DFT results

Within GGA-PBEsol, the (010) surface plane of monoclinic SrBiF5 (C2/c) (t_film = 8.0 Å) is found to have a surface energy per unit area of 0.4 J/m².
The (10-10) surface plane of rhombohedral TiNbMo4Ru2 (R-3m) (t_film = 6.4 Å) was studied in HSE (remark: doubtful: it includes the strain energy of another functional's geometry), where its surface energy per unit area equals 2.8 J/m².